When a neutral missing Ti atom (v_Ti) in Ge7 Ru13 Ti8 (R3m, no. 160) is calculated with r²SCAN, the total magnetic moment difference (cell with one vacancy minus perfect cell) is -6.35 μ_B.
When a neutral missing In atom (v_In) in Ag1 Ba2 In3 (Cm, no. 8) is calculated with r²SCAN, the total magnetic moment difference (cell with one vacancy minus perfect cell) is 0.29 μ_B.
We ran r²SCAN on a neutral missing N atom (v_N) in B4 C1 N3 Rb1 (Pmma, no. 51) and found that its total magnetic moment difference (cell with one vacancy minus perfect cell) is 1 μ_B.
We ran r2SCAN+rVV10 on a neutral missing O atom (v_O) in Ge1 O12 Sn5 (Pmmm, no. 47) and found that its total magnetic moment difference (cell with one vacancy minus perfect cell) is 0.00 μ_B.